Ba$_3$GaAs$_3$ (#62)
functional: r²SCAN+rVV10 shifted to the HSE06 gap
refractive index n (λ → ∞): 2.97
ε$_{inf}$: 8.83
index of refraction at 589 nm: 3.59
long-wavelength refractive-index anisotropy: 0.154
birefringence at 589 nm: 0.311
direct-transition absorption onset at α = 1 × 10⁴ cm⁻¹: 1.46 eV